{"formula": "hexagonal WSi2", "sg": "P6222", "case": "vanadium substitutional on Si, 1-in-18 replacement", "xc": "mBEEF", "remark": "doubtful: the moment doesn't fit the electron count, so bands are partly filled on this k-mesh", "cell spin magnetic moment [Bohr magnetons]": 1.217, "largest local spin magnetic moment μ_spin [Bohr magnetons]": 1.446}